Task: estimate the r2SCAN+rVV10 result for a shorted FeCAP made of (001)-oriented Pca21 HfO2 and W(110) electrodes (8 cation planes thick, bcc W strained to fit the film, abrupt single-domain model, polarization counted from cubic fluorite, with 1/2 O removed and 1/2 N added for each outermost cation at its top interface, polarized toward the top interface, at the interface that the polarization points toward) (remark: not checked against measurements; the film reconstructed here).
Answer: density of atomic contacts across the interface between film-side Hf and electrode-side W 30.6 per nm², min. contact length (film Hf to electrode W) 2.77 Å and mean contact distance between the film's hafnium and the electrode's tungsten atoms 3.22 Å